DFT results

With r2SCAN, we obtain for MoTa3 (No. 71) an average partial charge on tantalum by Bader partitioning of 0.22 e and an average partial charge on molybdenum by Bader partitioning of -0.66 e. With r2SCAN, we obtain for As3Ti3V2 (No. 193) an average partial charge on titanium by Bader partitioning of 1.17 e, an average partial charge on vanadium by Bader partitioning of 0.76 e and an average partial charge on arsenic by Bader partitioning of -1.68 e. With r2SCAN+rVV10, we obtain for K-struvite (KMgPO4·6H2O) an average partial charge on potassium by Bader partitioning of 0.90 e, an average partial charge on magnesium by Bader partitioning of 1.78 e, an average partial charge on hydrogen by Bader partitioning of 0.64 e, an average partial charge on phosphorus by Bader partitioning of 3.86 e and an average partial charge on oxygen by Bader partitioning of -1.43 e. Calculations on Al10Fe2Sc (No. 63) with r2SCAN yield an average partial charge on scandium by Bader partitioning of 1.50 e, an average partial charge on iron by Bader partitioning of -4.52 e and an average partial charge on aluminum by Bader partitioning of 0.75 e. With r2SCAN, we obtain for Rb2Al2Sb2O7 (P-3m1) an average partial charge on rubidium by Bader partitioning of 0.87 e, an average partial charge on aluminum by Bader partitioning of 2.57 e, an average partial charge on antimony by Bader partitioning of 1.85 e and an average partial charge on oxygen by Bader partitioning of -1.51 e. With r2SCAN, we obtain for Fe2Ir7Ru3 (No. 69) an average partial charge on iron by Bader partitioning of 0.79 e, an average partial charge on ruthenium by Bader partitioning of 0.21 e and an average partial charge on iridium by Bader partitioning of -0.32 e. With r2SCAN, we obtain for AgAl4Ge2La (No. 166) an average partial charge on lanthanum by Bader partitioning of 1.47 e, an average partial charge on silver by Bader partitioning of -3.23 e, an average partial charge on aluminum by Bader partitioning of 1.59 e and an average partial charge on germanium by Bader partitioning of -2.31 e. Calculations on Cr4Mn5O12 (No. 2) with r2SCAN+U yield an average partial charge on manganese by Bader partitioning of 1.63 e, an average partial charge on chromium by Bader partitioning of 1.86 e and an average partial charge on oxygen by Bader partitioning of -1.30 e. Calculations on Ca5Rh3 (P63/mcm) with r2SCAN yield an average partial charge on calcium by Bader partitioning of 1.23 e and an average partial charge on rhodium by Bader partitioning of -2.05 e. With r2SCAN, we obtain for InO3Y (No. 62) an average partial charge on yttrium by Bader partitioning of 2.24 e, an average partial charge on indium by Bader partitioning of 1.94 e and an average partial charge on oxygen by Bader partitioning of -1.39 e. Calculations on Sr2MgCrN4 (Pmmn) with r2SCAN yield an average partial charge on strontium by Bader partitioning of 1.50 e, an average partial charge on magnesium by Bader partitioning of 1.68 e, an average partial charge on chromium by Bader partitioning of 1.79 e and an average partial charge on nitrogen by Bader partitioning of -1.62 e. Calculations on LaSnY (No. 139) with r2SCAN yield an average partial charge on lanthanum by Bader partitioning of 1.28 e, an average partial charge on yttrium by Bader partitioning of 0.95 e and an average partial charge on tin by Bader partitioning of -2.23 e. With r2SCAN, we obtain for Ag14AuPd (No. 38) an average partial charge on palladium by Bader partitioning of -0.19 e, an average partial charge on silver by Bader partitioning of 0.04 e and an average partial charge on gold by Bader partitioning of -0.33 e. With r2SCAN+rVV10, we obtain for Br4Hg2Rb (No. 1) an average partial charge on rubidium by Bader partitioning of 0.86 e, an average partial charge on mercury by Bader partitioning of 0.56 e and an average partial charge on bromine by Bader partitioning of -0.50 e. With r2SCAN+U+rVV10, we obtain for AgBaCl6Cu2 (No. 2) an average partial charge on silver by Bader partitioning of 0.75 e, an average partial charge on barium by Bader partitioning of 1.63 e, an average partial charge on copper by Bader partitioning of 0.73 e and an average partial charge on chlorine by Bader partitioning of -0.64 e. Calculations on Sm(OH)2Cl (Pnma) with r2SCAN yield an average partial charge on samarium by Bader partitioning of 2.26 e, an average partial charge on oxygen by Bader partitioning of -1.33 e, an average partial charge on hydrogen by Bader partitioning of 0.58 e and an average partial charge on chlorine by Bader partitioning of -0.78 e.